First-principles data

Crystal, System, Functional, Remark, Result
"H-covered Si(001)-2×1, strained by +3.0% in its plane", "reaction GeH4(g) + H* → GeH3* + H2(g) (exchange with a surface group; the two bonds swap partners) at a surface Si atom, 2.51 nm² supercell", r2SCAN+rVV10, not checked against measurements; a lower path may exist, "surface reaction barrier from the adsorbed reactant, E_act 2.55 eV; TS energy vs. separated reactants 2.34 eV; reverse reaction barrier relative to the adsorbed product state 2.62 eV; effective energy barrier including the desorption step (largest climb from any state to any later state) 2.55 eV"
a-SiO₂ with 4.1 Si-CH₃ groups/nm², "etch step (*O)3Si(CH3) + HF(g) + NH3(g) → (*O)3SiF + CH4(g) + NH3(g) (HF replacing CH3, with NH3 as the proton's relay), Si site, reactant r(Si-O) = 1.62, 1.64, 1.67 Å and r(Si-C) = 1.85 Å, rupture of the 1.85 Å bond, A_cell = 1.45 nm²", RPBE//r2SCAN+rVV10, r2SCAN+rVV10 missed its lab check on barriers; a lower path may exist; may include the release of crowding strain; one patch of a glass that a learned potential made; one site of one small amorphous model, E(TS) − E(adsorbed reactants) 2.40 eV; E_TS (relative to separated reactants) 1.86 eV; activation energy of the reverse reaction starting from the adsorbed products 3.47 eV
"amorphous Si₃N₄ film surface with NH₂ and NH site densities of 4.3 and 4.3 nm⁻², respectively", "reaction N-H* + Ru(acac)3 → N-Ru(acac)2* + Hacac (Ru(acac)3 = tris(acetylacetonato)ruthenium), surface cell area 2.33 nm²", HSE06-D3(BJ)//r2SCAN+rVV10, r2SCAN+rVV10 missed its lab check on barriers; its edge-sharing tetrahedra may be unusually reactive; one patch of a glass that a learned potential made; the slab has a lower form, "E_TS − E_IS, with the adsorbed state as initial state (IS) 1.66 eV; apparent activation energy relative to the separated reactants 0.35 eV"
Si₀.₅Ge₀.₅(100)-2×1 capped with one H per dimer atom, "etch step H2O2(g) → H2O (near the surface, with no covalent bond to it) + O (on its neighbour Si and the site's own Ge), with the surface's Si-Ge (the named bond) parted (the first reaction of H2O2 near the Ge-Si dimer bond of (*Ge)2(*SiH)GeH), 1.22 nm² supercell", rev-vdW-DF2//r2SCAN+rVV10, r2SCAN+rVV10 missed its lab check on barriers; another bond may react more easily; one random arrangement of the alloy, "forward activation barrier starting from the adsorbed reactant 0.54 eV; E_TS relative to the separated reactants 0.32 eV; reverse barrier 4.82 eV; overall barrier height, max(E_j − E_i) for state j after state i 0.54 eV"
amorphous HfO₂ surface with an F coverage of 6.7 nm⁻², "ligand transfer F* + Zn(CH3)2 → CH3* + ZnF(CH3), which hands CH3 to a top Hf atom (originally bonded to 5 F and 1 O), 1.19 nm² supercell", r2SCAN+rVV10, "this method missed its lab check on barriers; a higher saddle may lie on the way; a lower path may exist; one patch of a glass that a learned potential made; the barrier may be largely the molecule's release from another site; the surface is metastable, as it has a lower form", "forward activation barrier starting from the adsorbed reactant 1.26 eV; E_TS relative to the separated reactants 0.22 eV; activation energy of the reverse reaction, measured from the adsorbed products 0.22 eV; overall activation barrier including product desorption (maximum energy increase from any state to a subsequent one) 2.21 eV"